According to LAK on r2SCAN geometries, an In atom (bonded to 5 O; 2.85 Å from the defect) at interstitial H (charge -1; as a hydroxyl; nearest metals Zn at 2.6 Å, In at 2.6 Å, In at 2.9 Å, In at 2.9 Å and In at 3.0 Å) in amorphous indium gallium zinc oxide with an atomic ratio of In:Ga:Zn = 2:1:2 (remark: such values missed their lab check, which had only other elements; a learned potential made the glass; it may ionize in a larger cell; metals trap two of the electrons, and in HSE06 such forms are almost never as stable as charge +1) has a ¹¹⁵In quadrupolar coupling constant C_Q of 186 MHz.

According to LAK on r2SCAN geometries, an In atom (with a share of the trapped electrons; neighbours O at 2.14, 2.21, 2.22 and 2.32 Å; nearest metal In at 2.85 Å; 2.85 Å from the defect) at interstitial H (charge -1; as a hydroxyl; nearest metals Zn at 2.5 Å, In at 2.6 Å, In at 2.9 Å, In at 2.9 Å and In at 3.0 Å) in amorphous oxide of In and Zn in the atomic ratio 5:1 (remark: such values missed their lab check, which had only other elements; a learned potential made the glass; it may ionize in a larger cell; metals trap two of the electrons, and in HSE06 such forms are almost never as stable as charge +1) has a ¹¹⁵In quadrupolar coupling constant C_Q of -216 MHz and an electric field gradient asymmetry parameter of 0.53.

At the HSE06 on r2SCAN geometries level, an In atom (bonded to 6 O; 2.99 Å from the defect) at interstitial H (charge +1; as a hydroxyl; nearest metals In at 2.5 Å, In at 2.6 Å, In at 2.7 Å, In at 2.8 Å and In at 3.0 Å) in non-crystalline In$_{2}$O$_{3}$ (remark: such values missed their lab check, which had only other elements; a learned potential made the glass) shows a ¹¹⁵In quadrupolar coupling constant C_Q of -249 MHz.

According to HSE06 on r2SCAN geometries, an In atom (neighbours O at 2.11, 2.16, 2.32, 2.33 and 2.38 Å; H at 1.85 Å; nearest metal In at 3.28 Å; 1.85 Å from the defect) at interstitial H (charge -1; as H on metal; nearest metals In at 1.8 Å, In at 2.0 Å, In at 2.1 Å, Ga at 3.2 Å and In at 3.5 Å) in amorphous oxide of In and Ga in the atomic ratio 2:1 (remark: such values missed their lab check, which had only other elements; a learned potential made the glass; usually not the lowest form at this charge) has a ¹¹⁵In quadrupolar coupling constant C_Q of -258 MHz and an electric field gradient asymmetry parameter of 0.74.

At the DFT-r2SCAN level, an In atom (bonded to 6 O; 2.98 Å from the defect) at interstitial H (charge -1; as H on metal; nearest metals Zn at 1.8 Å, In at 2.0 Å, Zn at 2.8 Å, Zn at 3.0 Å and In at 3.0 Å) in amorphous oxide of In and Zn in the atomic ratio 1:2 (remark: such values missed their lab check, which had only other elements; a learned potential made the glass; usually not the lowest form at this charge) shows a ¹¹⁵In quadrupolar coupling constant C_Q of -102 MHz and an electric field gradient asymmetry parameter of 0.74.

At the DFT-r2SCAN level, an In atom (bonded to 5 O; to 6 O without the defect; 2.13 Å from the defect) at an O vacancy (charge +2; the missing O was bonded to 4 In; nearest metals In at 2.1 Å, In at 2.2 Å, In at 2.5 Å, In at 2.6 Å and Zn at 3.4 Å) in amorphous indium gallium zinc oxide with an atomic ratio of In:Ga:Zn = 10:1:1 (remark: such values missed their lab check, which had only other elements; a learned potential made the glass; the sign means little, as η is near 1) shows a ¹¹⁵In quadrupolar coupling constant C_Q of 160 MHz and an electric field gradient asymmetry parameter of 0.92.

At the HSE06 on r2SCAN geometries level, an In atom (bonded to 6 O; to 5 O without the defect; 3.65 Å from the defect) at an O vacancy holding two H (charge 0; as two H on metals; the missing O was bonded to 1 In and 2 Ga; nearest metals Ga at 1.8 Å, In at 2.2 Å, Ga at 2.4 Å, Ga at 3.4 Å and Ga at 3.8 Å) in amorphous In-Ga-Zn oxide (In:Ga:Zn = 2:3:1) (remark: such values missed their lab check, which had only other elements; a learned potential made the glass) shows a ¹¹⁵In quadrupolar coupling constant C_Q of -340 MHz.

At the LAK on r2SCAN geometries level, an In atom (bonded to 5 O; 3.11 Å from the defect) at interstitial H (charge -1; as H on metal; nearest metals Ga at 1.6 Å, In at 2.4 Å, In at 3.1 Å, In at 3.3 Å and Ga at 3.6 Å) in amorphous oxide of In and Ga in the atomic ratio 3:1 (remark: such values missed their lab check, which had only other elements; a learned potential made the glass; usually not the lowest form at this charge; includes a lasting rearrangement of the glass; the sign means little, as η is near 1) shows a ¹¹⁵In quadrupolar coupling constant C_Q of -204 MHz.

According to LAK on r2SCAN geometries, an In atom (bonded to 5 O; to 6 O without the defect; 2.47 Å from the defect) at an O vacancy holding one H (charge -1; as H on metal; the missing O was bonded to 2 In and 2 Zn; nearest metals Zn at 1.5 Å, In at 1.7 Å, Zn at 2.1 Å, In at 2.5 Å and In at 3.5 Å) in amorphous indium gallium zinc oxide with an atomic ratio of In:Ga:Zn = 2:1:3 (remark: such values missed their lab check, which had only other elements; a learned potential made the glass; it may ionize in a larger cell; metals trap two of the electrons, and in HSE06 such forms are almost never as stable as charge +1) has a ¹¹⁵In quadrupolar coupling constant C_Q of 189 MHz.

According to HSE06 on r2SCAN geometries, an In atom (with a share of the trapped electrons; neighbours O at 2.14, 2.15 and 2.20 Å; nearest metal Ga at 2.77 Å; 1.7 Å from the defect) at an O vacancy holding one H (charge -1; as H on metal; the missing O was bonded to 2 In and 1 Ga; nearest metals Ga at 1.6 Å, In at 1.7 Å, In at 2.4 Å, Zn at 3.3 Å and Zn at 3.7 Å) in amorphous indium gallium zinc oxide with an atomic ratio of In:Ga:Zn = 5:1:6 (remark: such values missed their lab check, which had only other elements; a learned potential made the glass; it may ionize in a larger cell; metals trap two of the electrons, and in HSE06 such forms are almost never as stable as charge +1) has a ¹¹⁵In quadrupolar coupling constant C_Q of 325 MHz and an electric field gradient asymmetry parameter of 0.51.

At the HSE06 on r2SCAN geometries level, an In atom (neighbours O at 2.03, 2.07, 2.15, 2.22 and 2.37 Å; nearest metal In at 3.24 Å; 2.33 Å from the defect) at an O vacancy (charge +2; the missing O was bonded to 3 In; nearest metals In at 2.3 Å, In at 2.7 Å, In at 2.8 Å, Zn at 2.9 Å and Zn at 3.0 Å) in amorphous oxide of In and Zn in the atomic ratio 2:1 (remark: such values missed their lab check, which had only other elements; a learned potential made the glass; includes a lasting rearrangement of the glass) shows a ¹¹⁵In quadrupolar coupling constant C_Q of -382 MHz and an electric field gradient asymmetry parameter of 0.16.

According to DFT-r2SCAN, an In atom (bonded to 6 O; 3.01 Å from the defect) at interstitial H (charge +1; as a hydroxyl; nearest metals Zn at 2.3 Å, Zn at 2.4 Å, Zn at 2.5 Å, Ga at 2.6 Å and In at 2.9 Å) in InGaZnO$_{4}$ quenched into the amorphous state at 3 K ps⁻¹ (remark: such values missed their lab check, which had only other elements; a learned potential made the glass; includes a lasting rearrangement of the glass) has a ¹¹⁵In quadrupolar coupling constant C_Q of 179 MHz and an electric field gradient asymmetry parameter of 0.74.

According to DFT-r2SCAN, an In atom (neighbours O at 2.11, 2.15, 2.29, 2.34 and 2.60 Å; H at 1.94 Å; nearest metal Ga at 3.38 Å; 1.94 Å from the defect) at an O vacancy holding two H (charge 0; as two H on metals; the missing O was bonded to 4 In; nearest metals In at 2.1 Å, In at 2.2 Å, In at 2.4 Å, In at 2.6 Å and In at 3.8 Å) in amorphous indium gallium zinc oxide with an atomic ratio of In:Ga:Zn = 3:1:1 (remark: such values missed their lab check, which had only other elements; a learned potential made the glass; the structure isn't a minimum in HSE06) has a ¹¹⁵In quadrupolar coupling constant C_Q of -249 MHz and an electric field gradient asymmetry parameter of 0.79.

At the HSE06 on r2SCAN geometries level, an In atom (neighbours O at 2.01, 2.10, 2.11 and 2.21 Å; H at 1.75 Å; nearest metal In at 3.16 Å; 1.75 Å from the defect) at an O vacancy holding two H (charge 0; as two H on metals; the missing O was bonded to 3 In and 1 Ga; nearest metals In at 2.1 Å, Ga at 2.2 Å, In at 2.4 Å, In at 2.4 Å and Ga at 3.7 Å) in amorphous In-Ga-Zn oxide (In:Ga:Zn = 3:2:1) (remark: such values missed their lab check, which had only other elements; a learned potential made the glass) shows a ¹¹⁵In quadrupolar coupling constant C_Q of -181 MHz and an electric field gradient asymmetry parameter of 0.07.

At the LAK on r2SCAN geometries level, an In atom (bonded to 6 O and 1 H; to 6 O without the defect; 2.02 Å from the defect) at interstitial H (charge -1; as H on metal; nearest metals Ga at 1.5 Å, In at 2.0 Å, In at 2.8 Å, Ga at 3.1 Å and In at 3.5 Å) in amorphous oxide of In and Ga in the atomic ratio 1:1 (remark: such values missed their lab check, which had only other elements; a learned potential made the glass; usually not the lowest form at this charge) shows a ¹¹⁵In quadrupolar coupling constant C_Q of 192 MHz.

At the LAK on r2SCAN geometries level, an In atom (bonded to 6 O; 3.06 Å from the defect) at interstitial H (charge -1; as a hydroxyl; nearest metals Ga at 2.5 Å, In at 2.7 Å, Ga at 2.8 Å, Ga at 3.0 Å and In at 3.1 Å) in amorphous In-Ga oxide (In:Ga = 1:2) (remark: such values missed their lab check, which had only other elements; a learned potential made the glass; metals trap two of the electrons, and in HSE06 such forms are almost never as stable as charge +1; the sign means little, as η is near 1) shows a ¹¹⁵In quadrupolar coupling constant C_Q of 108 MHz.